Calculated properties

[DFT-HSE06] m-HfO2, Ni dopant on a Hf site (Ni_Hf), charge -1, spin 1/2, about C1 symmetry, nucleus: O with 1 Ni at 2.02 Å and 3 Hf at 2.16 to 2.26 Å, 2.02 Å from the atom with the most spin (remark: the ground state is unsure): a_iso(¹⁷O) = -2.15 MHz, ¹⁷O dipolar hyperfine coupling T (A∥ = a_iso + 2T) = 5.67 MHz, ¹⁷O quadrupole coupling constant = -3.84 MHz, η_EFG = 0.20, Voronoi spin population of the atom = -0.039 electrons, l = 1 component of the spin population in the atom's PAW sphere = -0.034 electrons
[DFT-HSE06] α-quartz SiO2 (P3221), interstitial Ir, charge +1, spin 1, about C2 symmetry, nucleus: O with 2 Si at 1.62 to 1.64 Å, 2.58 Å from the atom with the most spin, mean of 2 alike: a_iso(¹⁷O) = -28.3 MHz, ¹⁷O dipolar hyperfine coupling T (A∥ = a_iso + 2T) = -3.66 MHz, ¹⁷O quadrupole coupling constant = -5.37 MHz, η_EFG = 0.54, Voronoi spin population of the atom = 0.057 electrons, s-projected spin magnetization within the atom's PAW sphere = 0.006 electrons